| compound | symmetry | theory | maximum local magnetic moment [Bohr magnetons] | volume magnetization μ_0M [T] | energy advantage of parallel spin alignment over the best alternative arrangement [meV per magnetic atom] |
|---|---|---|---|---|---|
| tetragonal Cl4 Cu1 V1 | I-4 | DFT-PBE | 1.62 | 0.13 | 2 |